Calculated properties

Q: What does r2SCAN+rVV10 give for C13H14N2O2 in P-1?
A: The calculated least direct gap is 3.60 eV.